We ran PBEsol+DMFT on Ba2NiGe2O7 [P-421m] and found that its largest paramagnetic-state d-shell local moment at long times is 1.927 Bohr magnetons and its max. d-shell μ_inst is 1.949 Bohr magnetons.